DFT results

## gaseous SrCp, name: (cyclopentadienyl)strontium
binary-encounter-Bethe (BEB) theory on Hartree-Fock orbitals with an ωB97M-V threshold results
remark: not checked against measurements
Maxwellian electron-impact ionization rate coefficient at T_e = 2 eV: 7.3e-15 m³/s
Maxwellian electron-impact ionization rate coefficient at T_e = 3 eV: 2.3e-14 m³/s
Maxwellian electron-impact ionization rate coefficient at T_e = 5 eV: 6.6e-14 m³/s
Maxwellian electron-impact ionization rate coefficient at T_e = 10 eV: 1.9e-13 m³/s

## gaseous PMe2(NCO), name: (isocyanato)dimethylphosphine
binary-encounter-Bethe (BEB) theory on Hartree-Fock orbitals with an ωB97M-V threshold results
remark: not checked against measurements
Maxwellian electron-impact ionization rate coefficient at T_e = 2 eV: 3.3e-16 m³/s
Maxwellian electron-impact ionization rate coefficient at T_e = 3 eV: 2.4e-15 m³/s
Maxwellian electron-impact ionization rate coefficient at T_e = 5 eV: 1.5e-14 m³/s
Maxwellian electron-impact ionization rate coefficient at T_e = 10 eV: 8.2e-14 m³/s

## gaseous AlMe2(OPh), name: dimethyl(phenoxo)aluminium
binary-encounter-Bethe (BEB) theory on Hartree-Fock orbitals with an ωB97M-V threshold results
remark: not checked against measurements
Maxwellian electron-impact ionization rate coefficient at T_e = 2 eV: 7.6e-16 m³/s
Maxwellian electron-impact ionization rate coefficient at T_e = 3 eV: 5.2e-15 m³/s
Maxwellian electron-impact ionization rate coefficient at T_e = 5 eV: 3.1e-14 m³/s
Maxwellian electron-impact ionization rate coefficient at T_e = 10 eV: 1.5e-13 m³/s

## gaseous AlMe2(SMe), name: (methanethiolato)dimethylaluminium
binary-encounter-Bethe (BEB) theory on Hartree-Fock orbitals with an ωB97M-V threshold results
remark: not checked against measurements
Maxwellian electron-impact ionization rate coefficient at T_e = 2 eV: 5.3e-16 m³/s
Maxwellian electron-impact ionization rate coefficient at T_e = 3 eV: 3.9e-15 m³/s
Maxwellian electron-impact ionization rate coefficient at T_e = 5 eV: 2.4e-14 m³/s
Maxwellian electron-impact ionization rate coefficient at T_e = 10 eV: 1.2e-13 m³/s

## gaseous SnH2Cl, name: chlorodihydridotin
binary-encounter-Bethe (BEB) theory on Hartree-Fock orbitals with an ωB97M-V threshold results
remark: not checked against measurements
Maxwellian electron-impact ionization rate coefficient at T_e = 2 eV: 3.2e-16 m³/s
Maxwellian electron-impact ionization rate coefficient at T_e = 3 eV: 2.3e-15 m³/s
Maxwellian electron-impact ionization rate coefficient at T_e = 5 eV: 1.4e-14 m³/s
Maxwellian electron-impact ionization rate coefficient at T_e = 10 eV: 6.6e-14 m³/s

## gaseous IrCp(CNMe), name: (cyclopentadienyl)(methyl isocyanide)iridium
binary-encounter-Bethe (BEB) theory on Hartree-Fock orbitals with an ωB97M-V threshold results
remark: not checked against measurements; Hartree-Fock's electronic state may differ from DFT's; a ground state's spin is unsure
Maxwellian electron-impact ionization rate coefficient at T_e = 2 eV: 1.9e-15 m³/s
Maxwellian electron-impact ionization rate coefficient at T_e = 3 eV: 9.5e-15 m³/s
Maxwellian electron-impact ionization rate coefficient at T_e = 5 eV: 4.4e-14 m³/s
Maxwellian electron-impact ionization rate coefficient at T_e = 10 eV: 1.9e-13 m³/s

## gaseous B(SiH3)2, name: bis(silyl)boron
binary-encounter-Bethe (BEB) theory on Hartree-Fock orbitals with an ωB97M-V threshold results
remark: not checked against measurements
Maxwellian electron-impact ionization rate coefficient at T_e = 2 eV: 5.6e-16 m³/s
Maxwellian electron-impact ionization rate coefficient at T_e = 3 eV: 3.4e-15 m³/s
Maxwellian electron-impact ionization rate coefficient at T_e = 5 eV: 1.9e-14 m³/s
Maxwellian electron-impact ionization rate coefficient at T_e = 10 eV: 8.9e-14 m³/s

## gaseous CO2, name: carbon dioxide
binary-encounter-Bethe (BEB) theory on Hartree-Fock orbitals with an ωB97M-V threshold results
remark: not checked against measurements
Maxwellian electron-impact ionization rate coefficient at T_e = 2 eV: 1.4e-17 m³/s
Maxwellian electron-impact ionization rate coefficient at T_e = 3 eV: 2e-16 m³/s
Maxwellian electron-impact ionization rate coefficient at T_e = 5 eV: 2.1e-15 m³/s
Maxwellian electron-impact ionization rate coefficient at T_e = 10 eV: 1.6e-14 m³/s

## gaseous POBr2, name: dibromooxophosphorus
binary-encounter-Bethe (BEB) theory on Hartree-Fock orbitals with an ωB97M-V threshold results
remark: not checked against measurements
Maxwellian electron-impact ionization rate coefficient at T_e = 2 eV: 2.1e-16 m³/s
Maxwellian electron-impact ionization rate coefficient at T_e = 3 eV: 2e-15 m³/s
Maxwellian electron-impact ionization rate coefficient at T_e = 5 eV: 1.4e-14 m³/s
Maxwellian electron-impact ionization rate coefficient at T_e = 10 eV: 7.6e-14 m³/s

## gaseous Ta(NtBu)(NMe2), name: (tert-butylimido)(dimethylamido)tantalum
binary-encounter-Bethe (BEB) theory on Hartree-Fock orbitals with an ωB97M-V threshold results
remark: not checked against measurements; Hartree-Fock's electronic state may differ from DFT's
Maxwellian electron-impact ionization rate coefficient at T_e = 2 eV: 2.4e-15 m³/s
Maxwellian electron-impact ionization rate coefficient at T_e = 3 eV: 1.1e-14 m³/s
Maxwellian electron-impact ionization rate coefficient at T_e = 5 eV: 4.8e-14 m³/s
Maxwellian electron-impact ionization rate coefficient at T_e = 10 eV: 2e-13 m³/s

## gaseous TiFCl, name: chlorofluorotitanium
binary-encounter-Bethe (BEB) theory on Hartree-Fock orbitals with an ωB97M-V threshold results
remark: not checked against measurements; Hartree-Fock's electronic state may differ from DFT's
Maxwellian electron-impact ionization rate coefficient at T_e = 2 eV: 2.1e-16 m³/s
Maxwellian electron-impact ionization rate coefficient at T_e = 3 eV: 1.5e-15 m³/s
Maxwellian electron-impact ionization rate coefficient at T_e = 5 eV: 9.8e-15 m³/s
Maxwellian electron-impact ionization rate coefficient at T_e = 10 eV: 5.1e-14 m³/s

## gaseous GeMe3Et, name: ethyltrimethylgermane
binary-encounter-Bethe (BEB) theory on Hartree-Fock orbitals with an ωB97M-V threshold results
remark: not checked against measurements
Maxwellian electron-impact ionization rate coefficient at T_e = 2 eV: 3.6e-16 m³/s
Maxwellian electron-impact ionization rate coefficient at T_e = 3 eV: 3.1e-15 m³/s
Maxwellian electron-impact ionization rate coefficient at T_e = 5 eV: 2.2e-14 m³/s
Maxwellian electron-impact ionization rate coefficient at T_e = 10 eV: 1.2e-13 m³/s

## gaseous AsS2, name: arsenic disulfide
binary-encounter-Bethe (BEB) theory on Hartree-Fock orbitals with an ωB97M-V threshold results
remark: not checked against measurements; its ionization threshold is unsure
Maxwellian electron-impact ionization rate coefficient at T_e = 2 eV: 4.4e-16 m³/s
Maxwellian electron-impact ionization rate coefficient at T_e = 3 eV: 3.3e-15 m³/s
Maxwellian electron-impact ionization rate coefficient at T_e = 5 eV: 2e-14 m³/s
Maxwellian electron-impact ionization rate coefficient at T_e = 10 eV: 9e-14 m³/s

## gaseous WO2(OEt)2, name: diethoxodioxotungsten
binary-encounter-Bethe (BEB) theory on Hartree-Fock orbitals with an ωB97M-V threshold results
remark: not checked against measurements; Hartree-Fock's electronic state may differ from DFT's
Maxwellian electron-impact ionization rate coefficient at T_e = 2 eV: 1.6e-16 m³/s
Maxwellian electron-impact ionization rate coefficient at T_e = 3 eV: 1.8e-15 m³/s
Maxwellian electron-impact ionization rate coefficient at T_e = 5 eV: 1.6e-14 m³/s
Maxwellian electron-impact ionization rate coefficient at T_e = 10 eV: 1e-13 m³/s

## gaseous SnCl3(OiPr), name: trichloro(isopropoxo)tin
binary-encounter-Bethe (BEB) theory on Hartree-Fock orbitals with an ωB97M-V threshold results
remark: not checked against measurements
Maxwellian electron-impact ionization rate coefficient at T_e = 2 eV: 2.3e-16 m³/s
Maxwellian electron-impact ionization rate coefficient at T_e = 3 eV: 2.6e-15 m³/s
Maxwellian electron-impact ionization rate coefficient at T_e = 5 eV: 2.1e-14 m³/s
Maxwellian electron-impact ionization rate coefficient at T_e = 10 eV: 1.3e-13 m³/s

## gaseous InCl(NH2), name: amidochloroindium
binary-encounter-Bethe (BEB) theory on Hartree-Fock orbitals with an ωB97M-V threshold results
remark: not checked against measurements
Maxwellian electron-impact ionization rate coefficient at T_e = 2 eV: 3.4e-16 m³/s
Maxwellian electron-impact ionization rate coefficient at T_e = 3 eV: 2.5e-15 m³/s
Maxwellian electron-impact ionization rate coefficient at T_e = 5 eV: 1.5e-14 m³/s
Maxwellian electron-impact ionization rate coefficient at T_e = 10 eV: 7.2e-14 m³/s

## gaseous ScCl3(SMe2), name: trichloro(dimethyl sulfide)scandium
binary-encounter-Bethe (BEB) theory on Hartree-Fock orbitals with an ωB97M-V threshold results
remark: not checked against measurements; Hartree-Fock's electronic state may differ from DFT's
Maxwellian electron-impact ionization rate coefficient at T_e = 2 eV: 3.3e-16 m³/s
Maxwellian electron-impact ionization rate coefficient at T_e = 3 eV: 3.4e-15 m³/s
Maxwellian electron-impact ionization rate coefficient at T_e = 5 eV: 2.6e-14 m³/s
Maxwellian electron-impact ionization rate coefficient at T_e = 10 eV: 1.4e-13 m³/s

## gaseous PhPO3H2, name: phenylphosphonic acid
binary-encounter-Bethe (BEB) theory on Hartree-Fock orbitals with an ωB97M-V threshold results
remark: not checked against measurements
Maxwellian electron-impact ionization rate coefficient at T_e = 2 eV: 3.9e-16 m³/s
Maxwellian electron-impact ionization rate coefficient at T_e = 3 eV: 3.1e-15 m³/s
Maxwellian electron-impact ionization rate coefficient at T_e = 5 eV: 2.1e-14 m³/s
Maxwellian electron-impact ionization rate coefficient at T_e = 10 eV: 1.1e-13 m³/s

## gaseous Al(OAc)3, name: tris(acetato)aluminium
binary-encounter-Bethe (BEB) theory on Hartree-Fock orbitals with an ωB97M-V threshold results
remark: not checked against measurements
Maxwellian electron-impact ionization rate coefficient at T_e = 2 eV: 1.6e-16 m³/s
Maxwellian electron-impact ionization rate coefficient at T_e = 3 eV: 1.9e-15 m³/s
Maxwellian electron-impact ionization rate coefficient at T_e = 5 eV: 1.7e-14 m³/s
Maxwellian electron-impact ionization rate coefficient at T_e = 10 eV: 1.1e-13 m³/s

## gaseous PtOF2, name: difluorooxoplatinum
binary-encounter-Bethe (BEB) theory on Hartree-Fock orbitals with an ωB97M-V threshold results
remark: not checked against measurements; Hartree-Fock's electronic state may differ from DFT's
Maxwellian electron-impact ionization rate coefficient at T_e = 2 eV: 3.3e-17 m³/s
Maxwellian electron-impact ionization rate coefficient at T_e = 3 eV: 4.4e-16 m³/s
Maxwellian electron-impact ionization rate coefficient at T_e = 5 eV: 4.5e-15 m³/s
Maxwellian electron-impact ionization rate coefficient at T_e = 10 eV: 3.4e-14 m³/s

## gaseous NFCl2, name: dichlorofluoroamine
binary-encounter-Bethe (BEB) theory on Hartree-Fock orbitals with an ωB97M-V threshold results
remark: not checked against measurements
Maxwellian electron-impact ionization rate coefficient at T_e = 2 eV: 9.1e-17 m³/s
Maxwellian electron-impact ionization rate coefficient at T_e = 3 eV: 9.7e-16 m³/s
Maxwellian electron-impact ionization rate coefficient at T_e = 5 eV: 7.8e-15 m³/s
Maxwellian electron-impact ionization rate coefficient at T_e = 10 eV: 4.7e-14 m³/s

## gaseous MeOCH2CH2OMe, name: 1,2-dimethoxyethane
binary-encounter-Bethe (BEB) theory on Hartree-Fock orbitals with an ωB97M-V threshold results
remark: not checked against measurements
Maxwellian electron-impact ionization rate coefficient at T_e = 2 eV: 2.4e-16 m³/s
Maxwellian electron-impact ionization rate coefficient at T_e = 3 eV: 2e-15 m³/s
Maxwellian electron-impact ionization rate coefficient at T_e = 5 eV: 1.4e-14 m³/s
Maxwellian electron-impact ionization rate coefficient at T_e = 10 eV: 8.2e-14 m³/s

## gaseous BS, name: boron monosulfide
binary-encounter-Bethe (BEB) theory on Hartree-Fock orbitals with an ωB97M-V threshold results
remark: not checked against measurements
Maxwellian electron-impact ionization rate coefficient at T_e = 2 eV: 1.5e-16 m³/s
Maxwellian electron-impact ionization rate coefficient at T_e = 3 eV: 1.3e-15 m³/s
Maxwellian electron-impact ionization rate coefficient at T_e = 5 eV: 8.7e-15 m³/s
Maxwellian electron-impact ionization rate coefficient at T_e = 10 eV: 4.3e-14 m³/s

## gaseous CrO2Cl(NH2), name: amidochlorodioxochromium
binary-encounter-Bethe (BEB) theory on Hartree-Fock orbitals with an ωB97M-V threshold results
remark: not checked against measurements; its ionization threshold is unsure; Hartree-Fock's electronic state may differ from DFT's
Maxwellian electron-impact ionization rate coefficient at T_e = 2 eV: 1.1e-16 m³/s
Maxwellian electron-impact ionization rate coefficient at T_e = 3 eV: 1.2e-15 m³/s
Maxwellian electron-impact ionization rate coefficient at T_e = 5 eV: 9.6e-15 m³/s
Maxwellian electron-impact ionization rate coefficient at T_e = 10 eV: 5.9e-14 m³/s